compound  space group  case  theory  remark  result
Ni<sub>3</sub>Al  Pm-3m, no. 221  L1_2 phase, under uniaxial tensile stress along [111]  GGA-PBEsol  -  elastic strain energy per atom under a tensile strain of 1% 1.3 meV per atom; elastic strain energy per atom under a tensile strain of 2.5% 7.4 meV per atom; elastic strain energy per atom under a tensile strain of 5% 27.5 meV per atom; elastic strain energy per atom under a tensile strain of 7.5% 58.3 meV per atom; elastic strain energy per atom under a tensile strain of 10% 97.7 meV per atom
gaseous Mg(NCO)2  -  name: bis(isocyanato)magnesium  G0W0@ωB97X-D3(BJ)//ωB97X-D3(BJ)  not checked against measurements  electron binding energy of occupied level 2, numbered downward from the highest with degenerate levels taken together 15.5 eV; electron binding energy of occupied level 3, numbered downward from the highest with degenerate levels taken together 15.9 eV; electron binding energy of occupied level 4, numbered downward from the highest with degenerate levels taken together 16.4 eV; electron binding energy of occupied level 5, numbered downward from the highest with degenerate levels taken together 17.3 eV; electron binding energy of occupied level 6, numbered downward from the highest with degenerate levels taken together 17.5 eV; electron binding energy of occupied level 7, numbered downward from the highest with degenerate levels taken together 28.3 eV
RuAl  Pm-3m, no. 221  randomly distributed Zr_Al substitutional defects, 11.8 defects per 100 lattice sites, i.e. 24% of the Al sublattice, static lattice, directionally averaged  r2SCAN + Kubo-Greenwood on PBEsol geometries  -  ρ<sub>res</sub> 47.5 μΩ-cm; residual resistivity per unit defect concentration 4.0 μΩ cm per % of sites
Si diffusion along the coincident-site Rh(111)/Al<sub>2</sub>O<sub>3</sub>(0001) heterointerface (Al-terminated α-Al<sub>2</sub>O<sub>3</sub>)  -  3:1 lattice match, 30° rotation, strains of -2.2% and -2.2% in Al<sub>2</sub>O<sub>3</sub>  r²SCAN  this method missed its lab check; an idealized interface; the cell's two interfaces act on each other across the thin layer  E<sub>segr</sub> vs the solute in its ground-state site in bulk Rh (<0 = bound) -0.43 eV
wurtzite Al<sub>0.67</sub>Sc<sub>0.33</sub>N(0001) capacitor with short-circuited Pt(111) electrodes  -  8 cation planes thick, ordered alloy with zigzag chains of the rarer cation, fcc Pt strained to fit the film, abrupt single-domain model, polarized from bottom to top, with one added N atom in the layer of cation plane 7 from the bottom, one per 55 Å², neutral cell  r2SCAN+rVV10  not checked against measurements  E<sub>f</sub> of the added N vs. N<sub>2</sub> at 0 K (uncorrected) 2.86 eV; number of electrons donated by the defect to the bottom electrode's own atoms (Bader analysis) 0.00; defect-induced Bader electron gain of the top electrode's own atoms -0.09; Bader charge of the added N -1.21 e
Ge dangling bond bonded to two Si atoms and one Ge atom near the interface between SiO<sub>2</sub> and fully relaxed Si<sub>0.25</sub>Ge<sub>0.75</sub>(001)  -  0.9 Å into the Si0.25Ge0.75 from interface 1, total charge 0, reaction: Ge-H → bare Ge + H on a nearby anion  HISS  one path at one site in one model; the same calculation in HSE06 missed its lab check  forward barrier height 2.39 eV; reverse activation energy 0.28 eV; reaction energy 2.11 eV
interstitial Mg in amorphous Ru<sub>46</sub>W<sub>28</sub>N<sub>26</sub>  -  relaxed from the largest voids, site-averaged  r²SCAN  this method missed its lab check; a learned potential made the glass; the glass settled further at some sites; single hops understate the barrier to diffusion  single-hop diffusion barrier, easiest hop 1.30 eV; insertion energy at the transition state of the easiest hop, with respect to bulk Mg 0.68 eV
a-Ga<sub>2</sub>O<sub>3</sub>  -  O atom (of a hydroxyl; neighbours Ga at 1.85 Å (which has 4 O), Ga at 1.93 Å (5 O); H at 1.021 Å; 1.02 Å from the defect) at interstitial H (charge +1; as a hydroxyl; nearest metals Ga at 2.3 Å, Ga at 2.3 Å, Ga at 2.5 Å, Ga at 2.5 Å and Ga at 3.1 Å)  LAK ΔSCF on r2SCAN geometries  a learned potential made the glass; without the cell's charged background, about 0.2 eV higher per unit of positive charge  O 1s core-level binding energy shift relative to the O average in the defect-free film 0.85 eV
a-In<sub>2</sub>O<sub>3</sub>  -  In atom (bonded to 5 O; to 4 O without the defect; 2.84 Å from the defect) at interstitial H (charge -1; as a hydroxyl; nearest metals In at 2.6 Å, In at 2.7 Å, In at 2.8 Å, In at 2.8 Å and In at 2.9 Å)  LAK on r2SCAN geometries  such values missed their lab check, which had only other elements; a learned potential made the glass; metals trap two of the electrons, and in HSE06 such forms are almost never as stable as charge +1; includes a lasting rearrangement of the glass  ¹¹⁵In quadrupolar coupling constant C_Q -169 MHz
amorphous oxide with a metal composition of In:Ga:Zn = 1:3:2  -  Ga atom (bonded to 4 O; 2.95 Å from the defect) at an O vacancy (charge +2; the missing O was bonded to 2 Ga and 1 Zn; nearest metals Ga at 2.0 Å, Zn at 2.2 Å, Ga at 2.2 Å, Ga at 2.9 Å and Ga at 2.9 Å)  LAK on r2SCAN geometries  such values missed their lab check; a learned potential made the glass  quadrupole interaction constant C_Q of the ⁷¹Ga nucleus 23.1 MHz
wurtzite AlN  P6<sub>3</sub>mc, no. 186  B substituting for Al complexed with Li substituting for Al, charge -1, spin 1/2, about C1 symmetry, nucleus: N with 4 Al at 1.88 to 1.90 Å, 2.93 Å from the atom with the most spin  PBEsol on HSE06 geometries  -  isotropic part of the nitrogen-14 hyperfine tensor 1.24 MHz; axial part b of the ¹⁴N hyperfine interaction (A∥ = a<sub>iso</sub> + 2b) 1.59 MHz; ¹⁴N NQCC -0.09 MHz; atomic spin population (Voronoi partitioning) 0.028 electrons
rupture of the Si–N linkage of Si(NH<sub>2</sub>)<sub>2</sub>(OH)-NH<sub>2</sub>, a molecular model of silicon nitride, by HF together with H<sub>3</sub>PO<sub>4</sub> in aqueous medium  -  with 3 extra water molecules treated explicitly, 1 mol L⁻¹ preassembled etchant, via an associative pathway  LC-ωPBE-D3(BJ)/SMD//B3LYP-D4  this method missed its lab check; the change with temperature is unreliable; ωB97M-V's Si-N barriers are far below those from measured etch rates  log10 of the per-bond transition state theory rate in s⁻¹ at 80 °C with 1 M preformed etchant complex 6.7; log10 of the per-bond transition state theory rate in s⁻¹ at 160 °C with 1 M preformed etchant complex 8.0
amorphous oxide with a metal composition of In:Ga:Zn = 4:1:1  -  O atom (bonded to 4 In; 3.04 Å from the defect) at an O vacancy (charge 0; the missing O was bonded to 4 In; nearest metals In at 1.8 Å, In at 2.1 Å, In at 2.2 Å, In at 2.8 Å and In at 3.5 Å)  r²SCAN  such values missed their lab check; a learned potential made the glass; includes a lasting rearrangement of the glass  ¹⁷O quadrupolar coupling constant C_Q 1.93 MHz; EFG asymmetry parameter η 0.70
Nb/Ir(100), single adatom at a close-packed step  -  -  transition-state theory on r2SCAN+rVV10  this method missed its lab check on barriers  terrace hopping rate per path at 25 °C 1.3e-09 s⁻¹; terrace hopping rate per path at 100 °C 2.5e-05 s⁻¹; terrace hopping rate per path at 250 °C 1.9 s⁻¹; terrace hopping rate per path at 400 °C 980 s⁻¹
α-cristobalite SiO<sub>2</sub>(101) slab with 4.9 single Si–OH groups per square nanometer of surface  -  reaction O-Nb(OEt)4* + H2O → O-Nb(OH)(OEt)3* + EtOH (co-reactant's ligand exchange; following O-H* + Nb(OEt)5 → O-Nb(OEt)4* + EtOH; the grafted Nb is bonded to one O and one OH of the surface), in-plane supercell area of 1.63 nm²  HSE06-D3(BJ)//r2SCAN+rVV10 with a ωB97M-V cluster correction  not checked against measurements  pre-reaction adsorption energy (negative = energetically favorable) -0.79 eV; ΔE<sub>rxn</sub> (separated reactants → separated products) 0.57 eV; ΔE (separated reactants → adsorbed products, before desorption) -0.77 eV; desorption energy of the gaseous byproduct 1.34 eV
(112)[1-10] symmetric tilt grain boundary in C11b WSi2  -  0 K tensile test along the GB normal without lateral cell relaxation, 450 eV cutoff, 42-site bicrystal with a minimum width of 4.5 Å and a boundary every 14 Å  r²SCAN  not checked against measurements; usually a few % past an instability  ideal tensile strength (maximum normal stress) 23.6 GPa
amorphous In-Ga oxide (In:Ga = 1:2)  -  O atom (bonded to 3 In and 1 Ga; 3.00 Å from the defect) at interstitial H (charge -1; as H on metal; nearest metals In at 1.8 Å, In at 1.9 Å, Ga at 2.6 Å, Ga at 3.0 Å and Ga at 3.1 Å)  r²SCAN  not checked against measurements; a learned potential made the glass; usually not the lowest form at this charge; includes a lasting rearrangement of the glass; without the cell's charged background, about 0.2 eV higher per unit of positive charge; with the core hole its sign may differ  initial-state chemical shift of the O 1s binding energy from its mean in the defect-free film 0.03 eV; initial-state O 1s core-level binding energy shift relative to the same atom in the defect-free structure -0.01 eV
amorphous gallium zinc oxide (Ga:Zn = 1:1 in atomic ratio) with interstitial oxygen  -  -  HSE06 (relaxed in HSE06)  a learned potential made the glass; not checked against measurements; it may sooner change its charge at most sites; a lower hop is often missed  standard deviation over sites of the lowest single-hop barrier (charge 0, the O-O bond passes to another pair of O) 0.18 eV
amorphous In-Ga-Zn oxide (In:Ga:Zn = 2:1:1)  -  Ga atom (bonded to 4 O; 3.58 Å from the defect) at interstitial H (charge +1; as a hydroxyl; nearest metals Ga at 2.4 Å, Ga at 2.6 Å, Ga at 2.8 Å, In at 3.1 Å and Zn at 3.1 Å)  LAK on r2SCAN geometries  such values missed their lab check; a learned potential made the glass; the sign means little, as η is near 1  quadrupole interaction constant C_Q of the ⁷¹Ga nucleus -17.7 MHz
bare zinc-blende ZnS(110)  -  Cl atom (bonded to Si, and to Zn of the surface) of intact adsorbed SiMe3Cl, coverage 0.82 × 10¹⁴ cm⁻²  r2SCAN on r2SCAN+rVV10 geometries  -  Cl Bader charge (ground state) -0.75 e; Bader charge of Cl with the core hole (hole charge included) -0.03 e; Bader electrons gained by the adsorbate upon core-hole creation (overestimates the charge transfer) 0.14
hydroxylated α-Al2O3(1-102), with 4.1 terminal OH and 4.1 bridging OH per nm², after adsorbing 6.6 HF per nm²  -  surface area of 1.22 nm² per cell  r2SCAN+rVV10  a rebuilt layer, which a real surface needn't reach; the starting surface has a lower form  ⟨q<sub>Bader</sub>⟩ before modification, surface Al sites taking up 1 added F 2.59 e; mean net atomic charge (Bader) after modification, surface Al with 1 added F neighbours 2.61 e; ⟨d(Al–O)⟩ of the intact back bonds before modification for surface Al bonded to 1 of the added F atoms 1.889 Å; mean d(Al–O) of intact back bonds, post-modification, surface Al with 1 added F 1.916 Å
cleavage of the Si–Ge bond by HF in water for the Si(OH)<sub>3</sub>-Ge(GeH<sub>3</sub>)<sub>3</sub> cluster model of SiGe  -  extra explicit waters: 3, etchant: 1 M, mechanism: associative  ωB97M-V/C-PCM//B3LYP-D4  this method missed its lab check; the change with temperature is unreliable; ωB97M-V's barriers for Ge and SiGe are far above those from measured etch rates  log10 of the Eyring rate constant per bond (s⁻¹) at 80 °C and 1 M etchant 1.6
clean Rh(111) surface  -  C atom (bonded to 3 H and N; one of 8 alike) of intact adsorbed Hf(NMe2)4, coverage 1.01 × 10¹⁴ cm⁻²  r2SCAN ΔSCF on r2SCAN+rVV10 geometries  not checked against measurements  core-level C 1s binding-energy shift (relative to C bonded to 3 H and N in gaseous Hf(NMe2)4, a mean over 8 such atoms, after adding the adsorbate-free surface's work function) -0.37 eV; initial-state part of the C 1s shift (relative to C bonded to 3 H and N in gaseous Hf(NMe2)4, a mean over 8 such atoms, after adding the adsorbate-free surface's work function) 1.96 eV; final-state (screening) part of the C 1s shift (relative to C bonded to 3 H and N in gaseous Hf(NMe2)4, a mean over 8 such atoms, after adding the adsorbate-free surface's work function) -2.33 eV
single Rh-for-Ir substitution 0.8 Å under the terminating Si plane of IrSi(011)  -  c > a > b cell setting  rev-vdW-DF2  -  Rh z-coordinate relative to the top atoms of the clean slab (positive towards vacuum) -0.81 Å; off-site displacement of Rh 0.03 Å; d<sub>min</sub>(Rh–Si) 2.37 Å; d<sub>min</sub>(Rh–Ir) 2.80 Å; Bader charge on Rh -0.69 e; maximum host-atom displacement 0.03 Å